With HSE06, we obtain for As1 Mg1 P1 (Pna2_1, No. 33) a calculated band gap of 2.0 eV.